DFT results

C16H10F2N2 (#14) was studied in r²SCAN+rVV10, where its m*_DOS (electrons) equals 2.8 m_0, its CB effective density of states at room temperature equals 1.2e+20 cm^-3, its energy distance from the lowest conduction band to the next equals 0.00 eV, its valence-band hole effective mass equals 3.9 m_0, its hole density-of-states effective mass equals 6.5 m_0 and its effective valence band density of states (300 K) equals 4.2e+20 cm^-3.
Within r²SCAN+rVV10, Au1 Cl4 Na5 (#139) is found to have a m*_DOS (electrons) of 1.9 m_0, a CB effective density of states at room temperature of 6.6e+19 cm^-3, an energy distance from the lowest conduction band to the next of 1.84 eV, a valence-band hole effective mass of 0.68 m_0, a hole density-of-states effective mass of 1.2 m_0 and an effective valence band density of states (300 K) of 3.3e+19 cm^-3.